First-principles data

We ran r2SCAN+D3(BJ) on ordered GaTe0.125Se0.875 [No. 156] (uniaxial strain ∥ [11-20]: +1.5%) and found that its calculated Eg is 0.96 eV.
We ran hybrid DFT (HSE06) on Mg2GeSiP4 [No. 82] and found that its calculated Eg is 2.10 eV.